DFT results

mBEEF run on CoNiMn2 (P4/mmm) (remark: doubtful: it includes the strain energy of another functional's geometry) finished: mixing energy relative to NiMn and CoMn in the Pm-3m structure = -30.99 meV/atom